Q: What does DFT (PBEsol) give for ordered Mg0.8Zn0.2Cu in P4/mmm, No. 123?
A: The K_0 is 84 GPa.

Task: estimate the WC result for a Cu substitutional on Hg (Cu(Hg)) (site 3 of 5) in CdHg5Te6 in P1, No. 1 (1 in 10) (remark: doubtful: it includes the strain energy of another functional's geometry).
Answer: substitution energy E_sub 0.94 eV

Task: estimate the r2SCAN+SOC result for a neutral La vacancy (V(La)) (site 1 of 2) in La8Ge5As in I-4, No. 82 (28-atom cell).
Answer: density of states within about 0.4 eV of the Fermi energy 0.505 states/eV per atom

Task: estimate the AM05 result for a neutral Ni-on-Pt antisite (Ni(Pt)) in a sheet of Pt3NiO8 (36-atom cell).
Answer: EA 6.63 eV

Task: estimate the B1WC result for KMgTlSiTe4 in I222, No. 23.
Answer: theoretical width of the largest electronic gap close to E_F 2.415 eV and theoretical energy gap between occupied and unoccupied states 2.415 eV

Task: estimate the r2SCAN meta-GGA result for ZrCo2P2 in I4/mmm.
Answer: magnetic moment per atom 0.25 Bohr magnetons per atom

Q: What does DFT (PBEsol) give for IrNi6CuAg4 in Imm2, No. 44?
A: The magnetic moment per atom is 0.20 Bohr magnetons per atom.

Q: What does DFT (PBEsol) give for a neutral S vacancy in FrAg3S2 in P-3m1 (36-atom cell, from the pure elements)?
A: The formation energy E_f is 2.20 eV.

Task: estimate the r2SCAN meta-GGA result for a Ga substitutional on Ge (Ga(Ge)) in BaRh3Ge2 in Imma, No. 74 (1 in 12).
Answer: cell length a 7.312 Å, b 10.18 Å, unit-cell edge length c 5.869 Å, mean dopant–neighbour distance over the 6 closest atoms 2.545 Å and volumetric strain based on volume per atom 0.095 %

Q: What does DFT (PBEsol) give for the (110) facet of SrMgLaIn in P4mm, No. 99 (11.1 Å film)?
A: The E_surf is 0.68 J m⁻².

Q: What does SOGGA give for neutral interstitial S (S(i)) in WVS2Se2 in Pm, No. 6 (24-atom cell)?
A: The density of states within about 0.4 eV of the Fermi energy is 0.421 states/eV per atom, the spin polarisation near the Fermi level is -3.78 %, the total spin magnetic moment of the cell is 0.986 Bohr magnetons and the highest spin moment of any atom is 0.269 Bohr magnetons.

Task: estimate the B1WC result for a neutral As vacancy (V(As)) (4-fold site) in NaBe4As3 in R-3m, No. 166 (32-atom cell).
Answer: theoretical width of the largest electronic gap close to E_F 0.498 eV and theoretical energy gap between occupied and unoccupied states 0.000 eV